DFT results

Crystal; Space group; Case; Method; Calculated VBM–CBM gap [eV]
Ga2SSe2; Imm2; +2% biaxial strain in the (001) plane, other dimensions held; TASK; 2.54
HgCd2S2Se; R3m; -; HISS+SOC; 1.21